Simulation summary

Compound	Space group	experimental value	Functional	Remark	Formation energy per atom [eV atom⁻¹]
BaPt$_{2}$S$_{3}$	P4$_{1}$2$_{1}$2	-	PW91	doubtful: it includes the strain energy of another functional's geometry	-1.02
As3N5	Imm2	-	SevenNet-0 (machine-learned potential)	-	0.62
aluminum chloride (AlCl3)	C2/m, #12	formation enthalpy -704.2 kJ/mol (298.15 K)	PBEsol+D3(BJ)	doubtful: it includes the strain energy of another functional's geometry	-1.69
V$_{2}$RhCoGe$_{2}$	Pmn2$_{1}$	-	DFT-r2SCAN	-	-0.32